Calculated properties

Crystal, Symmetry, System, Functional, Remark, Result
Se2S, C2, +1% biaxial strain in the (010) plane, r2SCAN+D3(BJ), doubtful: it relaxed to a cell whose proportions differ from the given one's by over 8%, lowest zone-center optical phonon frequency (negative if imaginary) 108.8 cm⁻¹
orthorhombic SnAlV6, "Amm2, No. 38", -, DFT (PBEsol), -, heat of formation -0.11 eV/atom
InPO2S2, P1, -, WC, -, theoretical smallest direct gap 2.495 eV
GaSbAs2, R-3m, on the lattice of GaAlAs2, HSE06 hybrid DFT, without LO-TO splitting, highest Γ-point phonon frequency 218 cm⁻¹
monoclinic ZrBaSiO5, "C2/c, No. 15", -, OFR2, -, average electron effective mass 1.10 mₑ
tetragonal NiPtRhW, "I-4m2, No. 119", -, r2SCAN meta-GGA, -, length of lattice vector a 3.808 Å; c-axis length 7.556 Å; D_calc 16.38 g/cm³; average nearest-neighbour interatomic distance 2.682 Å
monoclinic HfBaSiO5, "C2/c, No. 15", -, r2SCAN+D3(BJ)-ATM, -, one-third of the trace of the high-frequency dielectric tensor 3.458; static refractive index n(0) averaged over directions 1.859
monoclinic ordered In0.75Ga0.25P0.5Sb0.5, "Cm, No. 8", -, HISS+SOC, -, average electron effective mass 0.07 mₑ
rhombohedral GaTa2C, "R-3m, No. 166", -, DFT (PBEsol), -, compression modulus 197 GPa
trigonal In4B2As3Sb3, "P3m1, No. 156", -, HSE06 hybrid DFT, -, theoretical bandgap 0.00 eV
trigonal Sn2InPd9, "P-3m1, No. 164", -, optPBE-vdW, -, DOS near E_F (about ±0.4 eV) 0.654 states/eV per atom; highest phonon frequency at q = 0 for the cell used in the calculation 187.2 cm⁻¹; ΔE_mix vs. Pm-3m Pd3Sn and Pm-3m Pd3In 0.935 meV per atom
rhombohedral In7PAs6, "R3m, No. 160", [11-20] axis strained uniaxially by +2%, DFT (PBEsol), -, E_strained − E_unstrained 2.462 meV per atom; tension-positive uniaxial stress 1.419 GPa
tetragonal Al4NPAs2, "P-42m, No. 111", +1% biaxial strain parallel to (001), DFT (PBEsol), -, mean atomic volume 18.5 Å³/atom
Sn2SiS2Se4, P3m1, on the lattice of Sn2GeS2Se4, rVV10, without LO-TO splitting, highest Γ-point phonon frequency 396 cm⁻¹
orthorhombic Mo2TiNb, "Imm2, No. 44", -, HSE12s, -, mean atomic volume 16.1 Å³/atom
tetragonal ordered CdSe0.8Te0.2, "I4/mmm, No. 139", -, DFT (PBEsol), -, mean atomic volume 23.3 Å³/atom
tetragonal Pd2LaBa, "P4/mmm, No. 123", -, GAM, without LO-TO splitting, highest Γ-point phonon frequency 121 cm⁻¹
TaNb3AsBi3, Pmm2, +1.2% uniaxial strain along [010], HISS, -, mean atomic volume 21.1 Å³/atom
Na3SH, Pm-3m, -, WC, -, hole effective mass (harmonic mean over directions) 1.371 mₑ
trigonal LaCaNaBr6, "P3, No. 143", -2.25% biaxial strain parallel to (11-20), PET-OMat-S (machine-learned potential), -, E_strained − E_unstrained 3.955 meV per atom; average in-plane stress (tensile positive) -0.969 GPa
orthorhombic IrAsTe, "Pmn2_1, No. 31", -, SCAN0, -, mean atomic volume 19.7 Å³/atom
Cs3RbS2, P-4m2, at 0.5 GPa, r2SCAN+D3(BJ)-ATM, -, static ε_r 6.3
orthorhombic PdIrSr2N2, "Pmmm, No. 47", -, r2SCAN+rVV10, -, theoretical bandgap 0.00 eV
orthorhombic Ge2SiN4, "Imma, No. 74", -1.5% biaxial strain parallel to (001), HSE06 hybrid DFT, -, theoretical smallest direct gap 3.772 eV
Sn2Pb2S2TeSe, Pm, -, r2SCAN+rVV10, -, length of lattice vector a 4.641 Å; b-axis length 4.190 Å; c-axis length 11.73 Å; D_calc 6.713 g/cm³; average nearest-neighbour interatomic distance 2.760 Å; β angle of the conventional unit cell 90.51 deg
CdCN2, R-3m, -, RPA@r2SCAN, -, heat of formation 0.11 eV/atom
monoclinic ReSnS4, "Cm, No. 8", -, r2SCAN+rVV10, -, lowest zone-center optical phonon frequency (negative if imaginary) 78.13 cm⁻¹
tetragonal PbAgTeF, "P4/nmm, No. 129", -, DFT-LDA, doubtful, average electron effective mass 0.27 mₑ
tetragonal AuRaSeF, "P4/nmm, No. 129", -1% biaxial strain parallel to (110), PET-MAD-S 1.6 (machine-learned potential), -, E_strained − E_unstrained 0.570 meV per atom; average in-plane stress (tensile positive) -0.339 GPa
hexagonal CoB, "P-6m2, No. 187", -, DFT-LDA, -, lowest zone-center optical phonon frequency (negative if imaginary) 580.2 cm⁻¹
tetragonal Zn3AuPd2, "P4/mmm, No. 123", +1.5% biaxial strain parallel to (001), r2SCAN meta-GGA, -, out-of-plane strain normal to (001) -2.625 %
tetragonal AgNaTe, "P4/nmm, No. 129", -, BEEF-vdW, without LO-TO splitting, highest Γ-point phonon frequency 165 cm⁻¹